r2SCAN predicts that Bi_Cu in rhombohedral LaCuO3 (substituted fraction x = 1/8) has a density of electronic states g(E) within roughly 0.4 eV on either side of the Fermi level of 0.253 states/eV per atom.
PBEsol gives Cd_Zn (next to 2 Au, 6 Mg and 2 Zn) in Mg3Au2Zn4 in C2/m, no. 12 (substituted fraction x = 1/16) an energy of substitution of 0.0 eV.